Simulation summary

Crystal  Symmetry  Theory  ρ(300 K) for 8 nm × 8 nm wire from r2SCAN [μΩ·cm]
Ta$_{5}$MoTe$_{4}$  Cmmm  r2SCAN  50.2